compound, space group, case, theory, remark, result
ZnInGaO4, R3m, "B on Ga's site, ordered model, neutral, 1e20 defects/cm³", r2SCAN + T-matrix and Boltzmann transport, "this method missed its lab check; the real, disordered material conducts heat much less well", mean phonon-defect scattering rate from the force-constant change alone (1.5 THz) 1.9 ns⁻¹
w-InN, -, "Zr atom occupying an In lattice site, net charge +1 per defect, number density 1 x 10^20/cm^3, scattering by free charge carriers excluded", PBEsol (partly with r2SCAN force constants) + T-matrix and Boltzmann transport, the same calculation in r2SCAN missed its lab check on dopants that give free carriers; the defect's scattering is probably a little low; the host's gap nearly or wholly closes in this functional, mean phonon-defect scattering rate from the force-constant change alone (0.5 THz) 0.0065 ns⁻¹; mean phonon-defect scattering rate from the force-constant change alone (1 THz) 0.10 ns⁻¹; mean phonon-defect scattering rate from the force-constant change alone (1.5 THz) 0.49 ns⁻¹; mean phonon-defect scattering rate from the force-constant change alone (2 THz) 1.5 ns⁻¹; mean phonon-defect scattering rate from the force-constant change alone (3 THz) 8.0 ns⁻¹; mean phonon-defect scattering rate from the force-constant change alone (4 THz) 21 ns⁻¹